## PbCo2F6 (P-31m), neutral Co interstitial, 27-atom cell
DFT-PBEsol results
remark: doubtful: two programs disagree under PBEsol
calculated electronic gap between occupied and empty levels: 0.045 eV

## CuPN₂ (I4̄2d, No. 122), palladium-on-copper substitution (Pd_Cu), 1 in 16
ωB97X results
calculated widest DOS gap near the Fermi level EF: 7.542 eV
calculated electronic gap between occupied and empty levels: 7.542 eV
net μ_spin per cell: 1 Bohr magnetons
largest on-site spin moment: 0.761 Bohr magnetons